| Crystal | Functional | Remark | Shortest bond from adsorbate C to surface Mo [Å] | Shortest bond from adsorbate H to surface Mo [Å] | Longest C-C bond length within the adsorbate [Å] | Longest C-H bond length within the adsorbate [Å] |
|---|---|---|---|---|---|---|
| CH3CHC on Mo(110) | rev-vdW-DF2 | some starts fell apart, so it may be short-lived | 2.11 | 2.09 | 1.52 | 1.15 |